DFT results

## PbNa5Sb in P4/mmm
the learned potential PET-MAD results
height above the crystal of the lowest other structure found, as a learned potential alone relaxes both: -44 meV per atom